Calculated properties

WC predicts that B6P in R-3m (-1.2% biaxial strain in the (0001) plane) has an electron band mass of 0.38 m0.

DFT (PBEsol) predicts that GaAlBAs3 in P3m1 (remark: doubtful: the gap is so narrow that the bands may be inverted) has an electron band mass of 0.09 m0.

PET-OMAD-S (machine-learned potential) predicts that CaMg2C3N6 in C2/m has an E_f of -0.8 eV atom⁻¹.

DFT (PBEsol) gives ZrPtGe in F-43m (-3% uniaxial strain along [110], other dimensions held) (remark: without LO-TO splitting) an ω_max(Γ) of 229 cm-1.